Calculated properties

InGaZnO<sub>4</sub> (space group R3m) with 1% F substitution on the O sublattice (4.9×10²⁰ cm⁻³), crystal with Ga and Zn in separate layers, periodic array of neutral dopants, site beside 1 Ga and 3 Zn, at the undoped r2SCAN lattice, site symmetry 3m / r2SCAN (remark: not checked against measurements; another form is close in energy, and other methods may prefer it) / avg. NN bond length at the F atom 2.188 Å / smallest first-neighbour distance around fluorine 2.121 Å / maximum F–ligand bond length 2.387 Å / F offset from the regular lattice position 0.21 Å / mean radius R<sub>1</sub> of the replaced atom's first coordination shell in the dopant-free host 1.988 Å / mean Δa/a<sub>0</sub> (free cell) 0.112 %